{"formula": "copper (Cu)", "sg": "#225", "case": "(111) cleavage through a layer of substitutional Mn on Cu sites, 9.04 Mn atoms/nm² (1 per 2 primitive surface cells), charge-neutral supercell, cleaved between atomic layers 2.06 Å apart", "xc": "r²SCAN+rVV10 on r²SCAN geometries", "remark": "not checked against measurements", "relaxed W_sep (total for the two surfaces) [J m⁻²]": 3.64}